Computed values

compound	space group	method	result
ErCo9Si2	I4_1/amd	r2SCAN meta-GGA	mean Bader charge on erbium atoms 1.69 e; mean Bader charge on cobalt atoms -0.22 e; mean Bader charge on silicon atoms 0.15 e
tetragonal V$_{4}$CrSi$_{3}$	#140	r2SCAN meta-GGA	size of the Cr NMR quadrupolar coupling C$_{Q}$ 9.42 MHz; highest nuclear quadrupole resonance frequency of chromium 4.71 MHz
tetragonal YIn$_{2}$Al	#123	r2SCAN meta-GGA	bulk modulus K 65 GPa
Cs2RbInF6	Fm-3m	r2SCAN shifted to the HSE06 gap	RI (long-wavelength limit) 1.47; electronic part of the relative permittivity (ε$_{el}$) 2.17; 589 nm refractive index 1.48; Abbe no. 85; E$_{onset}$ (direct absorption, α = 1/μm) 8.12 eV; theoretical absorption onset relative to the band gap 0.57 eV
cubic KBaPb$_{4}$	#216	r2SCAN meta-GGA	mean Bader charge on potassium atoms 0.73 e; mean Bader charge on barium atoms 1.23 e; mean Bader charge on lead atoms -0.49 e
cubic NaPF$_{6}$	#225	r2SCAN meta-GGA	electron DOS mass m$_{de}$ 0.65 mₑ; effective density of states at the conduction band edge at 300 K 1.3e+19 cm^-3; energy difference between the first and second conduction bands 3.25 eV; effective mass of holes 9.3 mₑ; hole density-of-states effective mass 28 mₑ; VB effective density of states at 300 K 3.8e+21 cm^-3
trigonal AgSb$_{2}$	#164	r2SCAN+rVV10	reflectivity (450 nm) 80 %; reflectivity (550 nm) 77 %; reflectivity (633 nm) 74 %; reflectivity (650 nm) 73 %
monoclinic K$_{3}$LiPtO$_{4}$	#15	r2SCAN meta-GGA	minimum lithium–oxygen bond distance d$_{min}$ 1.88 Å; minimum platinum–oxygen bond distance d$_{min}$ 1.89 Å; minimum potassium–oxygen bond distance d$_{min}$ 2.62 Å
orthorhombic La$_{8}$PdIn$_{2}$	#71	r2SCAN meta-GGA	unscreened free-carrier plasma energy ħω_p 2.36 eV; smallest principal value of unscreened ħω_p 2.10 eV; lowest plasmon energy 10.40 eV; plasmonic figure of merit −ε′/ε″ at 633 nm 0.36; total solar absorptance of an opaque surface 36 %; luminous transmittance T$_{lum}$ for a 10 nm thin film 23 %
orthorhombic AuAs$_{3}$	#25	r2SCAN meta-GGA	mean atoms-in-molecules (AIM) basin volume for Au 21.5 Å^3; mean atoms-in-molecules (AIM) basin volume for As 19.5 Å^3
monoclinic KCoHfSe$_{3}$	#11	r2SCAN meta-GGA	Co spin moment magnitude (with SOC) 1.79 μ_B
tetragonal MgNb$_{2}$Rh$_{2}$	#127	r2SCAN meta-GGA	volume 17.0 Å^3/atom